Calculated properties

amorphous Hf15.8Y10.9Zr8.4O64.9
functional: r²SCAN+rVV10
remark: a learned potential made the glass
density: 7.241 g/cm³
Young's modulus: 132 GPa
mean coordination of the cations: 6.41
mean bond length: 2.174 Å
formation energy: -3.76 eV/atom

amorphous Si21.8Al8.5P3.8O65.9
functional: r²SCAN with HSE06's shift
remark: a learned potential made the glass
theoretical Tauc gap: 7.03 eV
refractive index at 633 nm: 1.481

amorphous Si19.7Zr8Ge5.7O66.7
functional: DFT (r2SCAN)
remark: a learned potential made the glass
static dielectric constant: 6.41

amorphous Hf26.9Al4.1Si3.1O66
functional: r²SCAN+rVV10
remark: a learned potential made the glass
density: 8.300 g/cm³
Young's modulus: 147 GPa
mean coordination of the cations: 5.97
mean bond length: 2.054 Å
formation energy: -3.59 eV/atom

amorphous AsSe (atomic ratio As:Se = 9:91)
functional: DFT (r2SCAN)
remark: a learned potential made the glass
static dielectric constant: 8.41

amorphous La47Ti20Nb17Ge16 oxide
functional: DFT (r2SCAN)
remark: a learned potential made the glass
static dielectric constant: 19.5

amorphous Sn23.2In6.1W2.7Zn2O65.9
functional: r²SCAN+rVV10
remark: a learned potential made the glass
density: 6.662 g/cm³
Young's modulus: 114 GPa
mean coordination of the cations: 5.75
mean bond length: 2.071 Å
formation energy: -1.79 eV/atom

amorphous Si24.1P5.3B3.6O66.9
functional: r²SCAN with HSE06's shift
remark: a learned potential made the glass
theoretical Tauc gap: 7.74 eV
refractive index at 633 nm: 1.477

amorphous Si24.2P5Al4O66.8
functional: DFT (r2SCAN)
remark: a learned potential made the glass
static dielectric constant: 4.15

amorphous Si25.2Al9.8O65
functional: a learned potential
density: 2.312 g/cm³
number density: 69.22 atoms/nm³
mean coordination of the cations: 4.042

amorphous Si–Y–Mg–O–N (30.1 at.% Si, 6.9 at.% Y, 6 at.% Mg, 17.7 at.% O and 39.3 at.% N)
functional: r²SCAN+rVV10
remark: a learned potential made the glass
density: 3.400 g/cm³
Young's modulus: 171 GPa
mean coordination of the cations: 4.45
mean bond length: 1.925 Å
formation energy: -1.81 eV/atom

amorphous SbTeSe (atomic ratio Sb:Te:Se = 33:34:33)
functional: r²SCAN+rVV10
remark: a learned potential made the glass
density: 5.569 g/cm³
Young's modulus: 21.9 GPa
mean coordination: 2.54
mean bond length: 2.758 Å
formation energy: -0.0809 eV/atom

amorphous In65Zn25Si10 oxide
functional: DFT (r2SCAN)
remark: a learned potential made the glass
static dielectric constant: 13.7

amorphous Sn25.9Zn8Ga2.6O63.6
functional: DFT (r2SCAN)
remark: a learned potential made the glass
static dielectric constant: 14.1

amorphous Zn65Al35 oxide
functional: r²SCAN+rVV10
remark: a learned potential made the glass
density: 4.439 g/cm³
Young's modulus: 100 GPa
mean coordination of the cations: 4.12
mean bond length: 1.906 Å
formation energy: -2.21 eV/atom

amorphous Ti39Ta35Sc26 oxide
functional: r²SCAN+rVV10
remark: a learned potential made the glass
density: 5.665 g/cm³
Young's modulus: 118 GPa
mean coordination of the cations: 5.91
mean bond length: 2.011 Å
formation energy: -3.31 eV/atom

amorphous Sb24Ga12Ge11.5Te44.1Se8.4
functional: a learned potential
density: 5.584 g/cm³
number density: 30.89 atoms/nm³
mean coordination: 3.099

amorphous AsSe (atomic ratio As:Se = 14:86)
functional: r²SCAN+rVV10
remark: a learned potential made the glass
density: 4.186 g/cm³
Young's modulus: 11.1 GPa
mean coordination: 2.14
mean bond length: 2.383 Å
formation energy: 0.0510 eV/atom

amorphous InGeAsTe (atomic ratio In:Ge:As:Te = 20:12:9:59)
functional: r²SCAN with HSE06's shift
remark: a learned potential made the glass; this method failed a lab check: Tauc gap, between like materials
theoretical Tauc gap: 0.749 eV

amorphous Si–Ca–O–N (27 at.% Si, 15.9 at.% Ca, 31.4 at.% O and 25.7 at.% N)
functional: DFT (r2SCAN)
remark: a learned potential made the glass
static dielectric constant: 9.82

amorphous ZrNiTi (atomic ratio Zr:Ni:Ti = 66:25:9)
functional: DFT (r2SCAN)
remark: a learned potential made the glass
density: 6.800 g/cm³
mean coordination: 12.4
mean bond length: 3.021 Å
formation energy: -0.112 eV/atom

amorphous Al50Hf50 oxide
functional: r²SCAN with HSE06's shift
remark: a learned potential made the glass
theoretical Tauc gap: 5.72 eV
refractive index at 633 nm: 1.912

amorphous Si29.1Al5.1O65.8
functional: DFT (r2SCAN)
remark: a learned potential made the glass
static dielectric constant: 4.20

amorphous Si–Sr–O–N (35.8 at.% Si, 6.8 at.% Sr, 15.5 at.% O and 41.9 at.% N)
functional: r²SCAN with HSE06's shift
remark: a learned potential made the glass
theoretical Tauc gap: 4.48 eV
refractive index at 633 nm: 1.886

amorphous Al31.7Hf6.9O61.4
functional: DFT (r2SCAN)
remark: a learned potential made the glass
static dielectric constant: 10.4

amorphous GeAsSe (atomic ratio Ge:As:Se = 27:33:40)
functional: a learned potential
density: 4.477 g/cm³
number density: 35.51 atoms/nm³
mean coordination: 2.89

amorphous GeTeS (atomic ratio Ge:Te:S = 17:26:57)
functional: r²SCAN with HSE06's shift
remark: a learned potential made the glass
refractive index at 1550 nm: 2.661

amorphous GeTeSe (atomic ratio Ge:Te:Se = 31:55.2:13.8)
functional: hybrid DFT (HSE06)
remark: a learned potential made the glass
theoretical gap without tail states: 1.42 eV

amorphous Si45Al38Ba17 oxynitride with 24% N
functional: r²SCAN+rVV10
remark: a learned potential made the glass
density: 3.416 g/cm³
Young's modulus: 96.5 GPa
mean coordination of the cations: 4.72
mean bond length: 2.062 Å
formation energy: -2.65 eV/atom

amorphous Si24.1Ba5.7Al3.5P2.1O64.5
functional: r²SCAN+rVV10
remark: a learned potential made the glass
density: 2.956 g/cm³
Young's modulus: 61.2 GPa
mean coordination of the cations: 4.61
mean bond length: 1.961 Å
formation energy: -3.03 eV/atom

amorphous tantala
functional: DFT (r2SCAN)
remark: a learned potential made the glass
static dielectric constant: 22.5

amorphous Al32.9Sc4.3Ta2O60.8
functional: DFT (r2SCAN)
remark: a learned potential made the glass
static dielectric constant: 11.8